Calculated properties

Sr on the As site in As2Se3 (C2/m, No. 12) (4i lattice site, nearest-neighbour shell of 3 Se atoms, mean separation 2.47 Å) was studied in DFT-HSE06 (remark: a charge may not be stable; this method missed its lab check), where its E(1-/1+) - E_VBM equals 0.08 eV and its E_CBM - E(1-/1+) equals 0.94 eV.
Carbon on the arsenic sublattice at the B-core 30° Shockley partial dislocation in BAs (F-43m, No. 216) (Burgers vector 1/6⟨112⟩, line along ⟨110⟩, glide plane (111), core structure: glide set, with its core atoms paired along the line, one defect per 13.5 Å of line) was studied in DFT-r2SCAN (remark: this method missed its lab check in Si; includes the potential of a charged line, which depends on the cell), where its Eb to the dislocation (Eb > 0 attractive), EF − E_VBM = 0.11 eV equals 0.40 eV and its Eb to the dislocation (Eb > 0 attractive), EF − E_VBM = 0.7 eV equals 0.40 eV.
Within LDA on r²SCAN+rVV10 geometries, a wurtzite-phase Al0.67Sc0.33N (0001) layer between two grounded Ru (0001) contacts (8 cation planes thick, ordered alloy with zigzag chains of the rarer cation, hcp Ru strained to fit the film, abrupt single-domain model, polarized from bottom to top, with one N moved from the film's outermost layer into the electrode at the bottom interface, one per 83 Å², neutral cell) (remark: not checked against measurements) is found to have an energy to remove that N from the film and insert it into the electrode of 2.73 eV.
Within optB88-vdW//rev-vdW-DF2, scission of a ring bond in cyclo[CCCHCH(O)CH]*, yielding CHCCCHCHO*, on Rh(100) (remark: the same calculation in rev-vdW-DF2 missed its lab check) is found to have a reaction barrier measured from the adsorbed reactant of 1.11 eV.